Calculated properties

Formula	Symmetry	System	Method	Remark	Result
InCd6CuO8	P-42m	-	DFT-LDA	-	density of states N(E) averaged over approximately E_F ± 0.4 eV 0.329 states/eV per atom; spin polarization P close to the Fermi level -28.17 %; max. atomic spin moment m_s 0.276 Bohr magnetons
ScFrSe2	P6_3/mmc	-	hybrid DFT (HSE06)	-	theoretical widest gap in the density of states around E_F 2.252 eV; theoretical energy gap between occupied and unoccupied states 2.252 eV
CoPtPdNi	I-4m2	(100) surface, 5.6 Å film	DFT (PBEsol)	doubtful	spin polarization P close to the Fermi level -73.32 %
GaAl5	P-6m2	(11-20) surface, 7.1 Å film	HISS+SOC	doubtful: it includes the strain energy of another functional's geometry	surface formation energy 0.98 J m-2
AuAsO3(100) slab	C2/m	film thickness 9.7 Å	r2SCAN+rVV10	-	VBM depth below vacuum 5.82 eV
ordered Mg0.5Zn0.5Pb3S4	P-1	-	DFT (PBEsol)	doubtful	conduction-band effective mass 0.25 m0
SnSb2Te4	R-3m	thallium-on-tin substitution, 1 in every 4 substituted	rMS-RPBEl	-	theoretical energy gap between occupied and unoccupied states 0.000 eV
V6RhGa	Pm-3	neutral Rh vacancy, 32-atom cell, from the pure elements	hybrid DFT (HSE06)	doubtful: it includes the strain energy of another functional's geometry	formation energy 5.23 eV
Co2RuTa(100) slab	I4/mmm	film thickness 7.4 Å	DFT (r2SCAN)	-	E_vac − E_F 4.47 eV
Co2Cr	Cmcm	-	MACE-MPA-0 (machine-learned potential)	-	volume per atom 10.6 Å³ per atom
CrMo2W	P4mm	rhenium-on-tungsten substitution, 1 in every 8 substituted	WC	-	density of states N(E) averaged over approximately E_F ± 0.4 eV 0.724 states/eV per atom
SnIrCa	-	thin film exposing the (100) face, ~11 Å thick, indexed on the ordered crystal's axes	rVV10	-	density of states N(E) averaged over approximately E_F ± 0.2 eV 0.615 states/eV per atom